* reaction Rh(cod)(Cp)* → Rh(Cp)* + cod* on Rh(211) precovered with 1.1 (Cp) per nm², 1.78 nm² cell, cod: 1,5-cyclooctadiene: rev-vdW-DF2 (remark: DFT didn't follow the whole path) Rh-C distance in the transition state (breaking bond) 3.11 Å, magnitude of the transition state's imaginary frequency (rigid slab) 40 cm-1, net Bader charge on the adsorbate in the transition state -0.44 e, zero-point correction to the forward barrier -0.07 eV
* reaction Rh(CH2CHCH2)(CO)2* → Rh(CH2CHCH2)(CO)* + CO* on Si-terminated MnP-type RhSi(011) (axes b < a < c) precovered with 7.6 CH3 per nm², periodic surface cell of 1.58 square nanometres: rev-vdW-DF2 (remark: the barrier may be far too high, as the path may not begin at the reactant's lowest pose; the layer rearranges into a higher form than its reference, and a lower one may exist; the search may have missed a lower arrangement of the layer) Rh-C distance in the transition state (breaking bond) 3.55 Å, magnitude of the transition state's imaginary frequency (rigid slab) 138 cm-1, net Bader charge on the adsorbate in the transition state -1.41 e, zero-point correction to the forward barrier -0.04 eV